{"formula": "decomposition of adsorbed Ti(HF)NF₂ to adsorbed TiNF₂ and adsorbed HF on N/Ti-terminated TiN(100)", "xc": "rev-vdW-DF2", "remark": "freeing the products takes more than this barrier; a reactant or product has no intact minimum", "breaking Ti-F bond distance at the TS [Å]": 3.69, "absolute value of the transition-state imaginary frequency, frozen slab [cm⁻¹]": 30, "Bader charge on the adsorbate in the transition state (net) [e]": -0.88, "ZPVE correction to the forward barrier height [eV]": 0.00}
{"formula": "reaction of adsorbed TiF₄ with adsorbed H to form adsorbed TiF₃ and adsorbed HF on the Al-terminated (110) facet of Al₃Ti", "xc": "rev-vdW-DF2", "remark": "the saddle is only one stage's, and another may be higher; DFT didn't follow the whole path", "breaking Ti-F bond distance at the TS [Å]": 3.73, "F-H bond length in the transition state (forming bond) [Å]": 0.95, "absolute value of the transition-state imaginary frequency, frozen slab [cm⁻¹]": 38, "Bader charge on the adsorbate in the transition state (net) [e]": -1.44, "ZPVE correction to the forward barrier height [eV]": 0.03}
{"formula": "F transfer to the surface (TiF₄* → TiF₃* + F*) on the Si-terminated C54-TiSi₂(111) slab with a preadsorbed Si adlayer of 8.8 atoms nm⁻²", "case": "surface cell area 1.36 nm²", "xc": "rev-vdW-DF2", "remark": "DFT didn't follow the whole path; the saddle is mainly another motion than the bond's breaking", "breaking Ti-F bond distance at the TS [Å]": 3.92, "absolute value of the transition-state imaginary frequency, frozen slab [cm⁻¹]": 27, "Bader charge on the adsorbate in the transition state (net) [e]": -0.65, "ZPVE correction to the forward barrier height [eV]": -0.01}